DFT results

Within HSE06 on r2SCAN geometries, an O atom (neighbours Ga at 1.81 Å (which has 3 O), Zn at 1.96 Å (4 O), In at 2.19 Å (6 O); 3.05 Å from the defect) at an O vacancy (charge +1; the missing O was bonded to 2 Ga and 1 Zn; nearest metals Ga at 1.8 Å, Zn at 2.0 Å, Ga at 2.6 Å, Ga at 3.0 Å and Zn at 3.5 Å) in a-InGaZnO4 cooled at a rate of 3 × 10¹² K/s (remark: a learned potential made the glass; this form is never the stable one in HSE06) is found to have a s-orbital spin population in the atom's PAW sphere of 0.007 electrons and a n_p↑ − n_p↓ within the atomic PAW sphere of 0.064 electrons.

Within r2SCAN, an O atom (neighbours Zn at 1.94 Å (which has 3 O), Zn at 2.02 Å (4 O), Zn at 2.16 Å (5 O), In at 2.24 Å (6 O); 2.77 Å from the defect) at interstitial H (charge 0; as H on metal; nearest metals Zn at 1.7 Å, Zn at 1.7 Å, Zn at 2.6 Å, Zn at 2.8 Å and Zn at 3.1 Å) in amorphous In-Ga-Zn oxide (In:Ga:Zn = 2:1:3) (remark: a learned potential made the glass; this form is never the stable one in HSE06) is found to have a s-orbital spin population in the atom's PAW sphere of 0.002 electrons and a n_p↑ − n_p↓ within the atomic PAW sphere of 0.113 electrons.

An O atom (neighbours Ga at 1.82 Å (which has 4 O), Zn at 1.99 Å (4 O), In at 2.16 Å (4 O); 3.06 Å from the defect) at an O vacancy (charge +1; the missing O was bonded to 1 In and 2 Ga; nearest metals Ga at 1.7 Å, In at 1.8 Å, Ga at 2.8 Å, Zn at 3.3 Å and Ga at 3.4 Å) in In-Ga-Zn oxide (amorphous, 1:2:1 metal atomic ratio) was studied in HSE06 on r2SCAN geometries (remark: a learned potential made the glass; this form is never the stable one in HSE06), where its s-orbital spin population in the atom's PAW sphere equals 0.006 electrons and its n_p↑ − n_p↓ within the atomic PAW sphere equals 0.076 electrons.

An O atom (neighbours Zn at 1.91 Å (which has 4 O), Zn at 1.97 Å (4 O), Ga at 2.00 Å (5 O), Zn at 2.35 Å (5 O); 2.4 Å from the defect) at interstitial H (charge 0; as H on metal; nearest metals Ga at 1.8 Å, Ga at 2.5 Å, Zn at 2.7 Å, Zn at 3.1 Å and Zn at 3.3 Å) in In-Ga-Zn oxide (amorphous, 1:3:6 metal atomic ratio) was studied in LAK on r2SCAN geometries (remark: a learned potential made the glass; this form is never the stable one in HSE06), where its s-orbital spin population in the atom's PAW sphere equals 0.003 electrons and its n_p↑ − n_p↓ within the atomic PAW sphere equals 0.137 electrons.

An O atom (neighbours Ga at 1.85 Å (which has 3 O), Zn at 1.97 Å (4 O), Zn at 2.03 Å (4 O), Zn at 2.04 Å (4 O); 2.83 Å from the defect) at an O vacancy (charge +1; the missing O was bonded to 1 Ga and 2 Zn; nearest metals Ga at 1.7 Å, Zn at 1.9 Å, Zn at 2.0 Å, Ga at 3.1 Å and Zn at 3.2 Å) in gallium zinc oxide (amorphous, 1 Ga per 5 Zn) was studied in r2SCAN (remark: a learned potential made the glass; this form is never the stable one in HSE06), where its s-orbital spin population in the atom's PAW sphere equals 0.004 electrons and its n_p↑ − n_p↓ within the atomic PAW sphere equals 0.048 electrons.

An In atom (neighbours O at 2.05, 2.05, 2.15, 2.16 and 2.29 Å; nearest metal Zn at 2.98 Å; 5.14 Å from the defect) at an O vacancy (charge +1; the missing O was bonded to 2 In and 1 Ga; nearest metals Ga at 1.8 Å, In at 2.1 Å, In at 2.4 Å, In at 2.8 Å and Ga at 3.4 Å) in In-Ga-Zn oxide (amorphous, 2:1:1 metal atomic ratio) was studied in LAK on r2SCAN geometries (remark: a learned potential made the glass; this form is never the stable one in HSE06), where its s-orbital spin population in the atom's PAW sphere equals 0.002 electrons, its n_p↑ − n_p↓ within the atomic PAW sphere equals 0.002 electrons and its local d spin magnetization in the PAW sphere equals 0.000 electrons.

Within HSE06 on r2SCAN geometries, a Zn atom (neighbours O at 1.92, 1.97, 2.03 and 2.03 Å; nearest metal Zn at 2.85 Å; 5.23 Å from the defect) at an O vacancy (charge +1; the missing O was bonded to 1 Ga and 3 Zn; nearest metals Ga at 2.0 Å, Zn at 2.2 Å, Zn at 2.3 Å, Zn at 2.7 Å and Zn at 3.3 Å) in gallium zinc oxide (amorphous, 1 Ga per 2 Zn) (remark: a learned potential made the glass; this form is never the stable one in HSE06) is found to have a s-orbital spin population in the atom's PAW sphere of 0.002 electrons, a n_p↑ − n_p↓ within the atomic PAW sphere of 0.001 electrons and a local d spin magnetization in the PAW sphere of 0.000 electrons.

A Zn atom (neighbours O at 1.86, 1.87 and 1.99 Å; nearest metal In at 2.70 Å; 2.47 Å from the defect) at an O vacancy holding one H (charge 0; as H on metal; the missing O was bonded to 1 In, 1 Ga and 2 Zn; nearest metals Ga at 1.8 Å, Zn at 2.3 Å, In at 2.5 Å, Zn at 2.5 Å and Ga at 3.4 Å) in In-Ga-Zn oxide (amorphous, 1:1:2 metal atomic ratio) was studied in r2SCAN (remark: a learned potential made the glass; this form is never the stable one in HSE06), where its s-orbital spin population in the atom's PAW sphere equals 0.002 electrons, its n_p↑ − n_p↓ within the atomic PAW sphere equals 0.021 electrons and its local d spin magnetization in the PAW sphere equals 0.035 electrons.

A Zn atom (neighbours O at 1.91, 1.96, 2.11 and 2.13 Å; H at 1.68 Å; nearest metal Ga at 2.89 Å; 1.68 Å from the defect) at interstitial H (charge 0; as H on metal; nearest metals Zn at 1.7 Å, Ga at 2.0 Å, In at 2.9 Å, In at 3.0 Å and Ga at 3.2 Å) in amorphous In-Ga-Zn oxide (In:Ga:Zn = 2:1:2) was studied in HSE06 on r2SCAN geometries (remark: a learned potential made the glass; the structure isn't a minimum in HSE06; this form is never the stable one in HSE06), where its s-orbital spin population in the atom's PAW sphere equals -0.001 electrons, its n_p↑ − n_p↓ within the atomic PAW sphere equals 0.013 electrons and its local d spin magnetization in the PAW sphere equals 0.071 electrons.

A Ga atom (neighbours O at 1.81, 1.84, 1.86 and 1.87 Å; nearest metal Zn at 2.78 Å; 5.83 Å from the defect) at an O vacancy holding one H (charge 0; as H on metal; the missing O was bonded to 2 Ga and 1 Zn; nearest metals Zn at 1.9 Å, Ga at 2.0 Å, Ga at 2.5 Å, Ga at 2.7 Å and Ga at 3.2 Å) in gallium zinc oxide (amorphous, 2 Ga per 1 Zn) was studied in LAK on r2SCAN geometries (remark: a learned potential made the glass; this form is never the stable one in HSE06), where its s-orbital spin population in the atom's PAW sphere equals 0.003 electrons, its n_p↑ − n_p↓ within the atomic PAW sphere equals 0.003 electrons and its local d spin magnetization in the PAW sphere equals 0.001 electrons.

A Ga atom (neighbours O at 1.82, 1.84, 1.84 and 1.88 Å; nearest metal Zn at 3.01 Å; 4.8 Å from the defect) at an O vacancy (charge +1; the missing O was bonded to 2 Ga and 1 Zn; nearest metals Ga at 1.8 Å, Zn at 2.2 Å, Ga at 2.9 Å, Zn at 2.9 Å and Ga at 3.2 Å) in gallium zinc oxide (amorphous, 1 Ga per 1 Zn) was studied in r2SCAN (remark: a learned potential made the glass; this form is never the stable one in HSE06), where its s-orbital spin population in the atom's PAW sphere equals 0.003 electrons, its n_p↑ − n_p↓ within the atomic PAW sphere equals 0.003 electrons and its local d spin magnetization in the PAW sphere equals 0.002 electrons.

Within HSE06 on r2SCAN geometries, an O atom (neighbours Ga at 1.86 Å (which has 3 O), Ga at 1.88 Å (5 O), Ga at 1.91 Å (4 O); 2.6 Å from the defect) at an O vacancy holding one H (charge 0; as H on metal; the missing O was bonded to 3 Ga; nearest metals Ga at 1.9 Å, Ga at 2.0 Å, Ga at 3.0 Å, Ga at 3.0 Å and Ga at 3.0 Å) in Ga2O3 in the amorphous state (remark: a learned potential made the glass; this form is never the stable one in HSE06) is found to have a s-orbital spin population in the atom's PAW sphere of 0.011 electrons and a n_p↑ − n_p↓ within the atomic PAW sphere of 0.054 electrons.

Within r2SCAN, an H atom (neighbours Zn at 1.79 Å (which has 4 O), Zn at 1.97 Å (4 O), In at 2.18 Å (5 O); nearest O at 2.37 and 2.52 Å) at interstitial H (charge 0; as H on metal; nearest metals Zn at 1.8 Å, Zn at 2.0 Å, In at 2.2 Å, Zn at 3.1 Å and Zn at 3.1 Å) in amorphous In-Zn oxide (In:Zn = 1:2) (remark: a learned potential made the glass; the structure isn't a minimum in HSE06; this form is never the stable one in HSE06) is found to have a s-orbital spin population in the atom's PAW sphere of 0.156 electrons.

An In atom (neighbours O at 2.03, 2.05, 2.10 and 2.10 Å; nearest metal Zn at 3.08 Å; 2.24 Å from the defect) at an O vacancy (charge +1; the missing O was bonded to 3 In; nearest metals In at 2.1 Å, In at 2.2 Å, In at 2.3 Å, Ga at 3.0 Å and Ga at 3.4 Å) in In-Ga-Zn oxide (amorphous, 3:2:1 metal atomic ratio) was studied in LAK on r2SCAN geometries (remark: a learned potential made the glass; it may ionize in a larger cell; this form is never the stable one in HSE06), where its s-orbital spin population in the atom's PAW sphere equals 0.008 electrons, its n_p↑ − n_p↓ within the atomic PAW sphere equals 0.006 electrons and its local d spin magnetization in the PAW sphere equals 0.006 electrons.

An H atom (neighbours Zn at 1.79 Å (which has 4 O), Ga at 1.95 Å (5 O); nearest O at 2.37 and 2.49 Å) at interstitial H (charge 0; as H on metal; nearest metals Zn at 1.8 Å, Ga at 1.9 Å, Ga at 2.8 Å, Ga at 2.8 Å and Zn at 3.1 Å) in In-Ga-Zn oxide (amorphous, 1:3:2 metal atomic ratio) was studied in LAK on r2SCAN geometries (remark: a learned potential made the glass; this form is never the stable one in HSE06), where its s-orbital spin population in the atom's PAW sphere equals 0.189 electrons.